Calculated properties

crystal	system	method	closest bonding distance of adsorbate P to surface Al [Å]	largest P-H bond length change upon adsorption [Å]
PH3 on fluorinated α-Al2O3(0001) (5.1 terminal and 5.1 bridging F per nm²)	coverage 0.73 per nm², intact	r2SCAN+rVV10	2.53	-0.017